Bi2TeY3 (Immm), wavelength: 1550, thickness: 10; r2SCAN meta-GGA; reflectance contrast between polarisations at 1550 nm: 1 points